DFT results

- isolated HfO₂(111) slab of 5 cation planes built from the cubic P4̄3m phase, at +1.5% biaxial strain, bare, held to its symmetry: r2SCAN+rVV10 (remark: not checked against measurements; keeps its phase only while its symmetry is held) surface excess stress parallel to the cell edge of length 7.27 Å (positive values indicate tension) 5.78 N/m, in-plane surface stress normal to the 7.27 Å lattice vector (positive = tensile) 5.77 N/m, shear surface stress along the 7.27 Å cell edge (absolute value) 0.01 N/m